bcc Mo(100) roughened by 0.5 monolayer of its own atoms on random lattice sites and then under a thin melt-quenched MoO3 layer, layer loading 43 atoms per square nanometre, mean of 2 model structures, 159 Å² cell in plane
functional: LAK + Boltzmann transport
remark: the same calculation in r2SCAN missed its lab check; a learned potential made the layer; the bare face reconstructs in this cell; a lower electronic state was found but not used
diffuseness 1 - p of electron scattering (share of drift momentum lost, 0 if specular): 0.711
added resistivity times thickness per surface of a thick film: 9.56 μΩ cm nm

amorphous InGaZnO4 (cooled at 270 K/ps), O atom (neighbours Ga at 1.87 Å (which has 3 O), In at 2.09 Å (5 O), In at 2.13 Å (6 O); 2.33 Å from the defect) at an O vacancy (charge +1; the missing O was bonded to 2 In and 1 Ga; nearest metals Ga at 1.3 Å, In at 2.3 Å, In at 3.0 Å, Zn at 3.1 Å and Zn at 3.6 Å)
functional: r²SCAN
remark: a learned potential made the glass; it may ionize in a larger cell; this form is never the stable one in HSE06
net s spin on the atom (in its PAW sphere): 0.007 electrons
net p spin on the atom (in its PAW sphere): 0.034 electrons